Computed values

CoPt<sub>7</sub> intermetallic (space group Fm-3m)
functional: GGA-PBEsol
ΔH<sub>f</sub>: -0.03 eV/atom

Tl<sub>2</sub>SeCl<sub>4</sub>Br<sub>2</sub> (space group I4/mmm)
functional: HSE
computed minimum direct energy gap: 3.213 eV
m<sub>h</sub>* (harmonic average over directions): 2.051 m0

cubic NaTaO<sub>3</sub> (space group Pm-3m)
functional: HSE
computed minimum direct energy gap: 4.483 eV
Voigt–Reuss–Hill shear modulus: 124.7 GPa
polycrystalline Young's modulus (Hill): 314.4 GPa
elastic stiffness coefficient c<sub>11</sub>: 495.3 GPa
elastic stiffness coefficient c<sub>12</sub>: 80.80 GPa
elastic stiffness coefficient c<sub>44</sub>: 87.65 GPa
measured: NaTaO3 (perovskite, Pnma): band gap = 4.0 eV (approximate)

MnSnPb intermetallic (space group Ima2)
functional: PET-OMat-S (machine-learned potential)
V/N: 21.5 Å³/atom

Kr (space group Fm-3m)
functional: LDA
remark: doubtful
m<sub>h</sub>* (harmonic average over directions): 2.557 m0

ScGeNO2 (space group Imma)
functional: HSE
computed band gap: 2.51 eV

hafnium tungsten silicide Hf<sub>6</sub>WSi (space group Pm-3)
functional: HSE
D(E) averaged from about 0.2 eV below to about 0.2 eV above E<sub>F</sub>: 1.007 states/eV per atom
Voigt–Reuss–Hill shear modulus: 17.35 GPa
polycrystalline Young's modulus (Hill): 49.60 GPa
elastic stiffness coefficient c<sub>11</sub>: 171.8 GPa
elastic stiffness coefficient c<sub>12</sub>: 90.22 GPa
elastic stiffness coefficient c<sub>44</sub>: 8.95 GPa

Zn<sub>3</sub>Al<sub>2</sub>S<sub>5</sub>Se (space group R3), +3% (0001) biaxial strain, out-of-plane dimension fixed
functional: AM05
computed band gap: 2.09 eV

YCoZn4 (space group F-43m), at 5 GPa
functional: PET-MAD-S 1.6 (machine-learned potential)
V/N: 14.6 Å³/atom

ordered ZnSe<sub>0.125</sub>Te<sub>0.875</sub> (space group Pmm2)
functional: r²SCAN
V/N: 27.8 Å³/atom

titanium hafnium niobium oxide TiHf<sub>2</sub>NbO<sub>8</sub> (space group Cm), uniaxial [001] strain of -1.2%
functional: r²SCAN
remark: doubtful: the average over energy may be far from the value at the Fermi level itself, and can even change the other way
D(E) averaged from about 0.4 eV below to about 0.4 eV above E<sub>F</sub>: 0.541 states/eV per atom

CdHfF6 (space group P4/mmm)
functional: HLE17
onset energy of strong light absorption (abs. coeff. 10/μm): 7.122 eV
refractive index at a wavelength of 193 nm: 1.603
extinction coefficient k at 193 nm: 0.059

Y<sub>6</sub>Si<sub>2</sub>PTe<sub>3</sub> (space group C2/m), +2% isotropic strain within the (001) plane
functional: r²SCAN
lattice parameter a: 19.00 Å
lattice parameter b: 4.285 Å
cell parameter along the c axis: 8.481 Å
density: 5.014 g cm⁻³
⟨d<sub>NN</sub>⟩: 2.946 Å
shortest center-to-vertex distance in the Si coordination polyhedron: 2.864 Å

MgZrCu intermetallic (space group P4/nmm)
functional: r²SCAN
bulk modulus B<sub>0</sub>: 73 GPa

C15 ScAl2 (space group Fd-3m)
functional: AM05
V/N: 17.8 Å³/atom

SiH<sub>3</sub>BrClF (space group Pnma)
functional: rVV10
ΔH<sub>f</sub>: -0.63 eV/atom